Calculated properties

MgAl2O4 spinel in Fd-3m, As dopant on an O site
functional: r²SCAN with HSE06 band edges
remark: an unsure finite-size correction; the host's gap may be too narrow; this method missed its lab check
(3+/2+) defect level above the top of the valence band: 2.29 eV
(3+/2+) defect level below the bottom of the conduction band: 4.89 eV

zinc-blende SiGe, F in an interstitial position paired with a Si monovacancy, ordered compound, not a random alloy, M_tot(q = -1) = 2 μB, M_tot(q = -2) = 1 μB
functional: HSE06
remark: the same atoms are lower as another defect; the spin is unsure
(1-/2-) defect level above the top of the valence band: 1.02 eV
(1-/2-) defect level below the bottom of the conduction band: 0.07 eV

an adatom of Al on free-standing monolayer GaS
functional: HSE06
remark: such values missed their lab check
(1+/0) defect level above the top of the valence band: 2.48 eV
donor ionization energy (1+/0): 0.76 eV
(+1/0) charge transition level relative to the vacuum level: -4.30 eV
acceptor ionization energy (0/1-): 2.54 eV
(0/1-) defect level below the bottom of the conduction band: 0.70 eV
(0/-1) charge transition level relative to the vacuum level: -4.24 eV

monoclinic ZrO2 in P2_1/c, Zn in an interstitial position
functional: DD-RSH-CAM
remark: a lower state may be missing; this method missed its lab check
(2+/0) defect level above the top of the valence band: 4.98 eV
(2+/0) defect level below the bottom of the conduction band: 1.31 eV

GeAsSe in Pnna, Ni in an interstitial position
functional: HSE06
remark: a lower state may be missing; less sure for a partly filled d or f shell; a charge may not be stable; this method missed its lab check
(2+/1+) defect level above the top of the valence band: 0.20 eV
(2+/1+) defect level below the bottom of the conduction band: 2.11 eV

A-type La2O3, Ge dopant on a La site, energetically preferred configuration in each charge state
functional: DD-r²SCAN
remark: not checked against measurements
(1-/3-) defect level above the top of the valence band: 5.06 eV
pressure coefficient of the (-1/-3) transition level relative to the valence band maximum: 32 meV/GPa
pressure coefficient of E_C − ε(-1/-3): -29 meV/GPa

an extra Ca atom in amorphous Si4O5N2, mean over cells' lowest sites
functional: PBEsol on r²SCAN geometries
remark: not checked against measurements; a learned potential made the glass
(2+/0) defect level above the top of the valence band: 1.75 eV

double S vacancy on adjacent sites of one atomic plane in an isolated puckered SnS monolayer
functional: HSE06
remark: an unsure charge correction; a charge is only barely stable; such values missed their lab check
(1-/2-) defect level above the top of the valence band: 1.75 eV
(1-/2-) defect level below the bottom of the conduction band: 0.49 eV
(-1/-2) charge transition level relative to the vacuum level: -3.46 eV

hexagonal CdS, B dopant on a S site
functional: HSE06
(3+/1+) defect level above the top of the valence band: 1.02 eV
(3+/1+) defect level below the bottom of the conduction band: 1.20 eV
(1+/1-) defect level above the top of the valence band: 1.91 eV
(1+/1-) defect level below the bottom of the conduction band: 0.32 eV

substitutional O at one Se site next to a vacant Se site in the same Se plane of freestanding single-layer 2H-WSe2
functional: r²SCAN+rVV10
remark: such values missed their lab check
acceptor ionization energy (0/1-): 1.48 eV
(0/1-) defect level below the bottom of the conduction band: 0.22 eV
(0/-1) charge transition level relative to the vacuum level: -3.86 eV

alpha-Al2O3, Ir dopant on an Al site, spin state with total moment 2 μB for defect charge -2 and 1 μB for defect charge -3
functional: HSE06
remark: one charge is never the lowest (negative U); the spin is unsure
(2-/3-) defect level above the top of the valence band: 7.00 eV
(2-/3-) defect level below the bottom of the conduction band: 1.11 eV

monoclinic HfO2, S dopant on an O site, at the O site with 3 Hf neighbors (average distance 2.08 Å), spin moment 1 μB in the +3 charge state and 0 μB in the +2 charge state
functional: DD-r²SCAN
remark: it has rearranged away from the named sites; one charge is never the lowest (negative U)
(3+/2+) defect level above the top of the valence band: 1.30 eV
(3+/2+) defect level below the bottom of the conduction band: 5.28 eV